{"compound": "CoPtSi4", "space_group": "R-3m", "method": "PBE", "lowest optical phonon at the zone centre (negative if imaginary) [cm⁻¹]": 81.64}